* Ni (No. 225), substrate-free layer, 0.2 nm thick, parallel to the (111) plane, 1 atomic layer: PBEsol highest atom-resolved magnetic moment 0.85 Bohr magnetons, summed site magnetic moments Σm_i per 1-atom cell 0.85 Bohr magnetons
* Ru2Al3 (I4/mmm), free-standing 0.47 nm diameter [100] nanowire, 4 atoms per repeat, as Al2Ru2: RPBE on rescaled r2SCAN geometries (remark: functionals differ widely on its moments) highest atom-resolved magnetic moment 0.40 Bohr magnetons, minimum local magnetic moment (negative if antiparallel to the largest) -0.01 Bohr magnetons, summed site magnetic moments Σm_i per 4-atom cell 0.78 Bohr magnetons